First-principles data

[r2SCAN] thallium palladium mercury bromide (Tl2PdHgBr6) (space group No. 12): theoretical band-gap energy = 1.47 eV